First-principles data

DFT (PBE) run on Ti2Mo2CN3 (P3m1) finished: ΔEf = -0.7 eV atom⁻¹
DFT (r2SCAN) run on Sc2Sn2Se5 (Cm) finished: hole effective mass (harmonic mean over directions) = 0.541 m₀